crystal & space group & system & method & remark & result \\
\hline
Na8(O2)(PO4)2 & P-1, triclinic & - & DFT-r2SCAN & - & formation energy -2.11 eV per atom \\
PdPtSi & C2/m, monoclinic & - & DFT-PBEsol & - & magnetic moment 0.00 μB per atom \\
umangite (Cu3Se2) & - & - & DFT-r2SCAN & the magnetic order is undecided & largest atomic moment 0.12 μB; magnetisation 0.07 T; size of the spin polarisation at Fermi level 25 %; lead of parallel spins over the best other order 2 meV per magnetic atom \\
1T-LiTiS2 & P-3m1 & - & DFT-PBE & - & density 3.10 g/cm³; energy above competing phases -22 meV/atom; cohesive energy 4.70 eV/atom; states at Fermi level 0.55 per eV per atom \\
NaLuO2 & C2/m, monoclinic & - & DFT-PBEsol & - & volume 12.7 Å³ per atom \\
cotunnite-type strontium hydride & - & element: H, temperature: 600, vacancies: 2 & PET-MAD, by classical dynamics & - & log10 of H's tracer diffusion coefficient (or its upper limit) at 600 K with 2% of its sites empty, in dynamics under a universal potential -6.01 cm²/s; log10 of H's ionic conductivity (or its upper limit) at 600 K with 2% of its sites empty, in dynamics under a universal potential -0.83 S/cm; activation energy of H's diffusion with 2% of its sites empty, in dynamics under a universal potential 0.27 eV \\
rock-salt ScN & Fm-3m & (100) surface & DFT-r2SCAN & - & barrier to splitting gaseous H2 in r2SCAN 0.53 eV; barrier to splitting adsorbed H2 in r2SCAN 0.60 eV; transition-state energy for splitting H2 in r2SCAN 0.53 eV; adsorption energy of whole H2 in r2SCAN -0.07 eV; energy of H2's fragments side by side in r2SCAN 0.41 eV \\
BaSc2Cu3 & I4/mmm, tetragonal & - & DFT-r2SCAN & - & volume 25.7 Å³ per atom \\
WOsB4 & P-6m2, hexagonal & (10-10) facet & DFT-r2SCAN & - & surface energy 2.88 J/m² \\
NaZnP & P4/nmm & - & the study of doping limits (r2SCAN+rVV10, against HSE06's band edges) & - & p-type doping limit above the valence-band top -0.69 eV; n-type doping limit below the conduction-band bottom 0.48 eV \\
LiBe2AlSe4 & Pc, monoclinic & - & DD-RSH-CAM with spin-orbit coupling & - & calculated band gap 4.30 eV \\
K2W3P3 & P-6m2, hexagonal & (10-10) facet, another cut of the same face & DFT-PBE & - & surface energy 0.37 J/m² \\